Sc2MoO5 (P4/m) / DFT-r2SCAN / volumetric mass density 4.84 g cm⁻³ / energy relative to the most stable decomposition products 117 meV atom⁻¹ / atomization energy per atom 6.57 eV per atom
Rh3CuAl4 (P4/mmm), (001) surface, another cut / DFT-r2SCAN / surface formation energy 2.0 J m⁻²
AgMo3O14P2 (P21/m) / r2SCAN+U / bulk modulus B 65 GPa
CdSb2Sn (P21/c), (021) surface / r2SCAN+rVV10 (remark: perhaps lowered by a distortion) / surface formation energy 0.4 J m⁻²